At the PBEsol on HSE06 geometries level, a Co dopant on an Y site in bixbyite O<sub>3</sub>Y<sub>2</sub> (charge +2, spin 3, on the Y site with 6 O at a mean 2.28 Å, about C1 symmetry, nucleus: Co with 4 O at 1.83 to 1.85 Å, part of the defect and with the most spin) (remark: transition-metal guests' couplings missed their lab check; a lower, rearranged state exists; the orbital term is left out, and may be large) shows an isotropic HFC a<sub>iso</sub> for cobalt-59 of -93.1 MHz and an axial part (A<sub>∥</sub> − A<sub>iso</sub>)/2 of the ⁵⁹Co hyperfine coupling of -0.18 MHz.

According to hybrid DFT (HSE06), a Co dopant on a Hf site in hafnon (HfO<sub>4</sub>Si) (charge -1, spin 2, about C2v symmetry, nucleus: Co with 6 O at 2.03 to 2.12 Å, part of the defect and with the most spin) (remark: transition-metal guests' couplings missed their lab check; the orbital term is left out, and may be large) has an isotropic HFC a<sub>iso</sub> for cobalt-59 of -171 MHz and an axial part (A<sub>∥</sub> − A<sub>iso</sub>)/2 of the ⁵⁹Co hyperfine coupling of 47.5 MHz.

At the DD-PBE0 on HSE06 geometries level, Co at a substitutional site in C in Fd-3m, No. 227 (charge -1, spin 1, about C3v symmetry, nucleus: Co with 4 C at 1.76 Å, part of the defect and with the most spin) (remark: transition-metal guests' couplings missed their lab check; the orbital term is left out, and may be large) shows an isotropic HFC a<sub>iso</sub> for cobalt-59 of -42.6 MHz and an axial part (A<sub>∥</sub> − A<sub>iso</sub>)/2 of the ⁵⁹Co hyperfine coupling of -110 MHz.

According to PBEsol on HSE06 geometries, a Co dopant on a Ti site in rutile (O<sub>2</sub>Ti) (charge +1, spin 1, about C1 symmetry, nucleus: Co with 6 O at 1.81 to 1.92 Å, part of the defect, 1.81 Å from the atom with the most spin) (remark: transition-metal guests' couplings missed their lab check; this charge is never the stable one; the orbital term is left out, and may be large) has an isotropic HFC a<sub>iso</sub> for cobalt-59 of -79.0 MHz and an axial part (A<sub>∥</sub> − A<sub>iso</sub>)/2 of the ⁵⁹Co hyperfine coupling of -36.6 MHz.